Calculations on orthorhombic RbBaPS$_{4}$ (Pnma, No. 62) with r²SCAN+rVV10 yield a hole effective mass along b of 0.56 mₑ, a m$_{h}$* along a of 2.2 mₑ and an effective hole mass along the crystallographic c axis of 9.9 mₑ.
With r²SCAN+rVV10, we obtain for Ba5BiSbO2 (P4/mmm) a convex hull distance ΔE$_{hull}$ of 54 meV atom⁻¹, a cohesive energy of the solid of 4.42 eV per atom, a mass density of 5.77 g/cm³ and a formation enthalpy with spin-orbit coupling of -1.952 eV per atom.